Computed values

Calculations on a surface Ta atom (bonded to 5 N, and to As of the adsorbate; 0.6 Å below the adsorbate-free surface's top heavy atom; one of 2 alike) beside reacted AsH3 (split into AsH2 (on Ta) and H (on Ta)) on distorted, bare (100) slab of cubic TaN (areal coverage of 0.65 per square nanometer) with r2SCAN ΔSCF on r2SCAN+rVV10 geometries (remark: its lab check passed, but had no case like this; the thin slab distorts; the surface is metastable, as it has a lower form; the slab is probably too thin, so it may be 0.4 eV off; other products may be lower) yield a Ta 4f7/2 binding energy shift relative to the substrate peak of -0.30 eV, a Ta 4f7/2 initial-state shift vs. the substrate line of -0.40 eV and a relaxation contribution to the Ta 4f7/2 chemical shift with respect to the substrate peak of 0.10 eV.